Simulation summary

r2SCAN with HSE06 band edges predicts that H in an interstitial position in orthorhombic As2O5 (host decomposition products as atomic reservoirs) (remark: further charges may be stable) has a formation energy (E_F = E_g/2) of 0.04 eV.
HSE06 gives F on the O site in BaCa2O9Si3 (P-1) (2i position, fractional coordinates 0.4, 0.11, 0.23) a transition level (+/-) above E_v of 4.89 eV and a transition level (+/-) below E_c of 1.62 eV.
r2SCAN with HSE06 band edges predicts that C on N's site in SrMoN3 (P1) (site 1a at 0.65 0.38 0.68, in equilibrium with the phases into which the crystal would decompose) has a formation energy (E_F = E_g/2) of 1.09 eV.
r2SCAN gives a (11-26) slab of Ca3Pd2 (R-3) (Ca3Pd termination above Ca3Pd4) an azimuthally averaged tensile surface stress of 0.5 N/m.
r2SCAN gives a neutral Sc monovacancy in Sc9Te2 (Cmc2_1) (4a position, fractional coordinates 0, 0.18, 0.37, scandium-rich environment) a formation energy without structural relaxation of 1.78 eV and a change in total magnetic moment of 1.2 Bohr magnetons.
r2SCAN gives a (310) slab of FeNi2 (C2/m) (FeNi2 termination above FeNi2) an azimuthally averaged tensile surface stress of 2.3 N/m.
r2SCAN predicts that Al as a dilute alloying solute in AuCaMg2 (Cmcm) (remark: it replaces Mg; with a chemical potential of -0.05 eV for the replaced atom) has a solution energy referenced to the solute's elemental chemical potential of -0.15 eV.
r2SCAN+rVV10 with HSE06 band edges predicts that Li in an interstitial position in CdI2-type HfS2 (under the most favorable growth conditions for the defect) has a ΔE_f(q = +1) with the Fermi energy at the VBM of -1.67 eV and a ΔE_f(q = 0) with the Fermi energy at the VBM of 0.16 eV.
HSE06 predicts that Li on Hg's site in HgZnS2 (P-4m2) has a transition level (+/-) above E_v of 0.27 eV and a transition level (+/-) below E_c of 1.27 eV.
HSE06 predicts that Zn on Sr's site in SrZnPF (P4/nmm) has an acceptor level (0/-) above E_v of 1.08 eV, an acceptor level (0/-) below E_c of 0.63 eV, a double acceptor level (-/2-) above E_v of 1.38 eV and a double acceptor level (-/2-) below E_c of 0.33 eV.
r2SCAN with HSE06 band edges predicts that a Zr monovacancy in Hf2Pt4Sb4Zr (I-42m) (under the most favorable growth conditions for the defect) (remark: further charges may be stable) has a formation energy (E_F = E_g/2) of 2.98 eV.
r2SCAN predicts that a (10-10) slab of O7Tl4V2 (P-3m1) (2 Tl termination above O, from the bulk band edges) has an ionization potential (IP) of 5.73 eV.
r2SCAN+rVV10 with HSE06 band edges gives Ni on the Cu site in stannite-type CdCu2GeTe4 (under the most favorable growth conditions for the defect) (remark: further charges may be stable) a formation energy (E_F = E_g/2) of 0.78 eV.
r2SCAN predicts that Ag9GaS6 (P1) has a Ga–S nearest-neighbor distance of 2.26 Å and an Ag–S nearest-neighbor distance of 2.47 Å.
HSE06 gives Al on Hf's site next to Lu on Hf's site in monoclinic HfO2 (P21/c) (remark: the host may rearrange around Al_Hf–Lu_Hf(0)) a complex binding energy for neutral defects (isolated defects minus complex) of 1.25 eV.
r2SCAN gives a (211) slab of CaIn4Ir (Pmma) (IrIn termination above Ca) a γ_surf of 0.88 J/m^2.
r2SCAN+rVV10 predicts that the (0001) surface of SrBi2O4 (R-3m) (ending in BiO over O, from the bulk band edges) has an ionization potential (IP) of 4.68 eV.
r2SCAN predicts that Se4TeZn5 (R3m) has a calculated minimum direct band gap with spin-orbit coupling of 0.72 eV.
HSE06 predicts that a (010) slab of In2O3 (Pbca) (O termination above O and O, from the bulk band edges) has an electron affinity (EA) of 5.37 eV. Experimentally, In2O3 (Ia-3) has an electron affinity of 4.3 eV.
r2SCAN with HSE06 band edges predicts that Pr on the La site in As3LaZn3 (Pnma) (under the most favorable growth conditions for the defect) has a formation energy (E_F = E_g/2) of 0.11 eV.
r2SCAN+rVV10 gives a (100) slab of CuP10 (P-1) (4 P termination above 3 P, from the bulk band edges) an electron affinity (EA) of 3.99 eV.
r2SCAN with HSE06 band edges predicts that a Sn monovacancy in PtRuSn2Ta2 (I-42d) (under the most favorable growth conditions for the defect) (remark: further charges may be stable) has a ΔE_f(q = +1) with the Fermi energy at the VBM of 3.88 eV, a ΔE_f(q = 0) with the Fermi energy at the VBM of 4.50 eV, a ΔE_f(q = -1) with the Fermi energy at the VBM of 5.35 eV, a ΔE_f(q = -2) with the Fermi energy at the VBM of 6.32 eV and a ΔE_f(q = -3) with the Fermi energy at the VBM of 7.55 eV.
r2SCAN gives a (001) slab of F9In2Nb3 (C2/m) (2 In termination above 5 F) an azimuthally averaged tensile surface stress of 0.2 N/m.
r2SCAN+U predicts that a (10-10) slab of CNiO3 (R-3c) (O termination above NiCO) has a μ_loc (topmost Ni atoms) of 1.65 Bohr magnetons.
r2SCAN with HSE06 band edges gives a native O interstitial in Al2Ca2O5 (Fmmm) (remark: further charges may be stable) a number of singly occupied orbitals in the 0 charge state of 0.00, a number of singly occupied orbitals in the -1 charge state of 1 and a number of singly occupied orbitals in the -2 charge state of 0.00.
r2SCAN predicts that the (001) surface of Pr2Mn3Sb4S12 (P-1) (ending in Mn over S (out of SbS) and SbS, from the bulk band edges) (remark: 4f levels left out) has an ionization potential (IP) of 4.55 eV.
r2SCAN with HSE06 band edges gives a native O interstitial in MgO2Zn (P3m1) (under the most favorable growth conditions for the defect) (remark: further charges may be stable) a ΔE_f(q = +1) with the Fermi energy at the VBM of 2.00 eV, a ΔE_f(q = 0) with the Fermi energy at the VBM of 2.79 eV, a ΔE_f(q = -1) with the Fermi energy at the VBM of 5.72 eV and a ΔE_f(q = -2) with the Fermi energy at the VBM of 8.53 eV.
r2SCAN with HSE06 band edges predicts that interstitial Hf in Hf2N2Se (P63/mmc) (remark: further charges may be stable) has a number of singly occupied orbitals in the +4 charge state of 0.00 and a number of singly occupied orbitals in the +3 charge state of 1.
r2SCAN gives a (010) slab of B2Os2Th (Fddd) (B termination above ThOs2) an azimuthally averaged tensile surface stress of 3.4 N/m.
r2SCAN gives a (10-10) slab of B2BaF2O6Zn3 (P-3) (half a plane of BaZn termination above O) an occupied surface-state energy relative to the VBM of 0.26 eV, an unoccupied surface-state depth (E_c − E_ss) of 0.13 eV and an azimuthally averaged tensile surface stress of 0.1 N/m.
r2SCAN gives the (20-1) surface of La3Au4Al2 (C2/m) (ending in La over Au) an azimuthally averaged tensile surface stress of -0.4 N/m.
r2SCAN with HSE06 band edges predicts that Ga on Si's site in SiB3 (Imma) (site 8h at 0 0.15 0.0, in the growth that favours it most) (remark: further charges may be stable) has a formation energy (E_F = E_g/2) of 0.82 eV.